Computed values

compound, symmetry, case, functional, quadrupole coupling eQVzz/h of ⁶⁹Ga [MHz], net spin on the atom (in its Voronoi cell) [electrons]
wurtzite GaN, P63mc, "P on N's site, charge +1, spin 1/2, about C1 symmetry, nucleus: Ga with 3 N at 1.91 to 1.93 Å and 1 P at 2.25 Å, 2.25 Å from the atom with the most spin", DD-PBE0 on HSE06 geometries, 21.5, 0.020